Simulation summary

cubic ordered Na0.25Li1.75Se (P-43m, No. 215); hybrid DFT (HSE06) (remark: doubtful: it includes the strain energy of another functional's geometry); energy of mixing from Li2Se and Na2Se in the Fm-3m structure: 26.26 meV/atom
cubic LiNaSe (F-43m, No. 216); DFT (LDA); energy of mixing from Li2Se and Na2Se in the Fm-3m structure: 53.82 meV/atom